Computed values

TiNbGe2Si2 (No. 22) | PET-OMAD-S (machine-learned potential) | atomic volume 14.9 Å³ per atom
ordered InP0.5As0.5 (No. 115) | B3PW91 | calculated band gap 1.26 eV
Ba2TiPbO6 (No. 225) | LDA | calculated smallest direct gap 1.593 eV
CoNiCu (No. 156), -2.4% axial strain in the [11-20] direction | EAM (force field) | strain-induced change in total energy 4.456 meV atom⁻¹ | uniaxial stress (tension positive) -5.532 GPa
ordered MoS0.75Te1.25 (No. 6), (001) in-plane biaxial strain of +3% | PBE+rVV10L | calculated smallest direct gap 0.819 eV
Zr6CN3 (No. 146) | PBE | atomic volume 14.7 Å³ per atom
Ta6CAsN4 (No. 6), +3% axial strain in the [100] direction | MACE-MPA-0 (machine-learned potential) | atomic volume 12.8 Å³ per atom
NbSn3Se8 (No. 187), +1.2% axial strain in the [11-20] direction | PBE+D3(BJ) | atomic volume 23.5 Å³ per atom
Hf2WTiO8 (No. 35), -2.4% axial strain in the [001] direction | PBEsol | a 6.721 Å | b lattice parameter 6.815 Å | length of lattice vector c 6.039 Å | crystallographic density Dx 8.604 g/cm³ | mean NN distance 1.990 Å | shortest Hf nearest-neighbour distance 2.038 Å
Cd3Se4 (C2/m) | PBEsol | atomic volume 24.6 Å³ per atom
CrOBr, two-dimensional structure | PBEsol | IP 5.13 eV
ordered In0.125Al0.875P (No. 160) | PET-MAD-S 1.6 (machine-learned potential) (remark: without LO-TO splitting) | ω_max(Γ) 478 1/cm
IrPtGe2 (Pmc21), -1.2% biaxial strain in the (010) plane | PBEsol | density of states within about 0.2 eV of the Fermi energy 0.162 states/eV per atom
Ti3HfCN3 (No. 38), (100) in-plane biaxial strain of +1.5% | PBE | density of states within about 0.2 eV of the Fermi energy 0.380 states/eV per atom | strain-induced change in total energy 7.434 meV atom⁻¹ | direction-averaged in-plane stress σip (positive for tension) 7.678 GPa
Li2Zn2AlSb (R3m), -1% uniaxial strain along [0001] | LDA | avg. transverse strain εT 0.338 %
HfZrTi4N6 (No. 12) | SevenNet-0 (machine-learned potential) | G_VRH 114.8 GPa | modulus of elasticity (Hill average) 300.8 GPa | ν_VRH 0.310 | vL (polycrystal) 7.585 km s⁻¹ | transverse sound velocity vt of the polycrystalline aggregate 3.978 km s⁻¹ | elastic Debye temperature θD 606.8 K